## triclinic Fe₈Pt₆CoPd intermetallic (P1̄, no. 2), at 5 GPa
r2SCAN results
net moment: 1.86 μB per atom

## monoclinic cobalt iron selenide (CoFe₂Se₄) (C2/m, no. 12)
HSE06 results
net moment: 1.00 μB per atom

## tetragonal manganese cobalt indium nitride (MnCo₂InN) (P4/mmm, no. 123), +0.8% uniaxial strain along [001]
PBEsol results
net moment: 0.76 μB per atom

## hexagonal plutonium monosulphide (P6₃/mmc, no. 194), started as NiAs type
SOGGA results
net moment: 2.83 μB per atom

## cubic ScCo₂ intermetallic (Fd3̄m, no. 227)
HISS results
net moment: 0.67 μB per atom

## DyCuNiGe2 (I-4m2)
PBEsol+SOC results
net moment: 0.93 μB per atom

## monoclinic Fe₂Pt₃Cu₂ intermetallic (C2/m, no. 12)
optPBE-vdW results
net moment: 0.91 μB per atom

## AlVSe4 (P2/m), on the lattice of AlTaSe4
v2-sregTM results
net moment: 0.07 μB per atom

## tetragonal VRb₂I₅Br (I4mm, no. 107)
PBEsol results
net moment: 0.11 μB per atom

## orthorhombic In₂Co₂Ir₂FeMn (I222, no. 23)
PBEsol results
net moment: 1.13 μB per atom

## K2H4CoTe2O10 (P-1)
HSE12s results
net moment: 0.05 μB per atom

## orthorhombic MnFeCo₃Ni₃ intermetallic (Cccm, no. 66), +2% biaxial strain in the (001) plane, other dimensions held
r2SCAN results
net moment: 1.75 μB per atom